First-principles data

crystal	symmetry	theory	theoretical energy gap including spin-orbit interaction [eV]
CrAgRbTe3	P2_1/m	r²SCAN+rVV10	0.00
CHf$_3$S$_3$	P2$_1$/m	hybrid DFT (HSE06)	0.00
Cu$_2$InSe$_4$Sn	I$\bar{4}$2m	r²SCAN+rVV10	0.00
AgAuZr$_2$	Pmma	DFT (r2SCAN)	0.00
Ni5SnSb	P4/mmm	DFT (r2SCAN)	0.00
N$_8$Sr$_4$Th$_3$Zr	R$\bar{3}$m	DFT (r2SCAN)	0.51
GeSb$_2$SeY$_4$	P2/m	r²SCAN+rVV10	0.00
Hf2AgC	Cmcm	DFT (r2SCAN)	0.00